First-principles data

Compound; Symmetry; System; Functional; Remark; Quadrupolar coupling constant χ of oxygen-17 [MHz]; Local spin population from Voronoi analysis [electrons]
baddeleyite-type HfO2; -; Sc-N pair (Sc_Hf–N_O), charge +1, spin 1/2, on the O site with 3 Hf at a mean 2.08 Å, about C1 symmetry, nucleus: O with 3 Hf at 2.05 to 2.11 Å, 2.72 Å from the atom with the most spin; r²SCAN on HSE06 geometries; -; -0.78; 0.031
monoclinic ZrO2; P2_1/c; Sc-La pair (Sc_Zr–La_Zr), charge -1, spin 1/2, about C1 symmetry, nucleus: O with 1 O at 2.12 Å, 3 Zr at 2.18 to 2.21 Å and 1 Sc at 2.66 Å, 2.12 Å from the atom with the most spin; r²SCAN on HSE06 geometries; this charge is never the stable one; -6.62; 0.453
alpha-Al2O3; -; Ag replacing Al, charge +1, spin 1/2, about C1 symmetry, nucleus: O with 3 Al at 1.87 to 1.99 Å and 1 Ag at 1.97 Å, 1.97 Å from the atom with the most spin, mean of 2 alike; r²SCAN on HSE06 geometries; -; -6.60; 0.043